First-principles data

With hybrid DFT (HSE06), we obtain for rutile MoO2 [P42/mnm] a calculated electronic band gap of 0.0 eV.
Calculations on Ac4SeS5 [Immm] with hybrid DFT (HSE06) yield a calculated electronic band gap of 1.9 eV.
With hybrid DFT (HSE06), we obtain for the Sc-Rh-Ir compound ScRh6Ir [Fm-3m] a calculated electronic band gap of 0.0 eV.
With hybrid DFT (HSE06), we obtain for SrRuSi [P4/nmm] a calculated electronic band gap of 0.0 eV.
With hybrid DFT (HSE06), we obtain for TlCdPuCl6 (thallium cadmium plutonium chloride) [P-31c] a calculated electronic band gap of 3.6 eV.
With hybrid DFT (HSE06), we obtain for LiTiSi2O6 [C2/c] a calculated electronic band gap of 2.9 eV.
With hybrid DFT (HSE06), we obtain for Li2PuF8 (lithium plutonium fluoride) [C2/m] a calculated electronic band gap of 2.7 eV.
Calculations on BaMnS2 [Pnma] with hybrid DFT (HSE06) yield a calculated electronic band gap of 2.8 eV.
With hybrid DFT (HSE06), we obtain for RhSb2O6 [P42/mnm] a calculated electronic band gap of 0.0 eV.
Calculations on Ag6NiBr12 (silver nickel bromide) [R-3] with hybrid DFT (HSE06) yield a calculated electronic band gap of 0.0 eV.
With hybrid DFT (HSE06), we obtain for the Ba-Au-Al compound Ba2Au7Al [P-4m2] a calculated electronic band gap of 0.0 eV.
With hybrid DFT (HSE06), we obtain for MgCr7(SO4)12 [P1] a calculated electronic band gap of 0.0 eV.
Calculations on Li3InSb2 [Ibam] with hybrid DFT (HSE06) yield a calculated electronic band gap of 0.0 eV.
With hybrid DFT (HSE06), we obtain for CaBi2Te4 [R-3m] a calculated electronic band gap of 1.2 eV.
With DFT (r2SCAN), we obtain for the La-Y-Ir compound La2YIr2 [P4/mbm] a calculated electronic band gap of 0.0 eV.
Calculations on Na3Sr2EuBiSb2 [Amm2] with hybrid DFT (HSE06) yield a calculated electronic band gap of 1.1 eV.
Calculations on the Y-Zn-Al compound Y3ZnAl2 [P-3m1] with DFT (r2SCAN) yield a calculated electronic band gap of 0.0 eV.
Calculations on Ca3MnGa3Ge2 (calcium manganese gallium germanide) [P-62m] with DFT (r2SCAN) yield a calculated electronic band gap of 0.0 eV.
With r²SCAN+U+rVV10, we obtain for MnPoI6 [P-31m] a calculated electronic band gap of 1.9 eV.
Calculations on ZnMnSnF6 (zinc manganese tin fluoride) [P-31c] with hybrid DFT (HSE06) yield a calculated electronic band gap of 4.1 eV.
Calculations on K7SrLu2B15O30 [R32] with DFT (r2SCAN) yield a calculated electronic band gap of 4.9 eV.
Calculations on Rb2V4O9 [P42/m] with hybrid DFT (HSE06) yield a calculated electronic band gap of 3.8 eV.
With hybrid DFT (HSE06), we obtain for YHBrCl [R3m] a calculated electronic band gap of 5.0 eV.
Calculations on the Sr-Mg compound Sr2Mg [I4/mmm] with DFT (r2SCAN) yield a calculated electronic band gap of 0.0 eV.
Calculations on C12H10N2S2Sn [P-1] with hybrid DFT (HSE06) yield a calculated electronic band gap of 2.7 eV.
With hybrid DFT (HSE06), we obtain for BaY2Se4 (barium yttrium selenide) [Pnma] a calculated electronic band gap of 2.2 eV.
With hybrid DFT (HSE06), we obtain for C6H17GeN3S3 [P-1] a calculated electronic band gap of 4.1 eV.
With hybrid DFT (HSE06), we obtain for Y4CSeS2 [P2/m] a calculated electronic band gap of 0.0 eV.
With hybrid DFT (HSE06), we obtain for RbZrVF7 [Cmcm] a calculated electronic band gap of 3.4 eV.
Calculations on Nb2PdSe5 (niobium palladium selenide) [C2/m] with hybrid DFT (HSE06) yield a calculated electronic band gap of 0.0 eV. When it is measured, the band gap is 0 eV (a metal, no gap).
With hybrid DFT (HSE06), we obtain for Na5CoO2S [P4/mmm] a calculated electronic band gap of 2.8 eV.
With hybrid DFT (HSE06), we obtain for AuTeBr8 [P-1] a calculated electronic band gap of 1.8 eV.